Simulation summary

clean a-InGaZnO4 slab, Ta atom (in C8H24N4Ta; bonded to 4 N, and to O of the surface) of the adsorbed product of the step Ta(NMe2)5 → Ta(NMe2)4* + NMe2*, coverage 0.86 per nm²
functional: PBEsol ΔSCF on r²SCAN+rVV10 geometries
remark: not checked against measurements; one small patch, and a learned potential made the glass; the product may have lower forms; less sure for a transition metal in a compound
core-level Ta 4f7/2 binding-energy shift (relative to Ta bonded to 5 N in gaseous Ta(NMe2)5): 1.29 eV